Within r²SCAN, an O atom (bonded to 2 In and 1 Ga; 1.64 Å from the defect) at interstitial H (charge -1; as a hydroxyl; nearest metals Ga at 2.5 Å, In at 2.6 Å, In at 2.9 Å, Ga at 2.9 Å and In at 3.0 Å) in amorphous InGaZnO4 of low density (5.24 g/cm³) (remark: such values missed their lab check; a learned potential made the glass; metals trap two of the electrons, and in HSE06 such forms are almost never as stable as charge +1; includes a lasting rearrangement of the glass; the sign means little, as η is near 1) is found to have an electric quadrupole coupling constant C_Q of the O-17 nucleus of 2.77 MHz and an EFG tensor asymmetry of 0.93.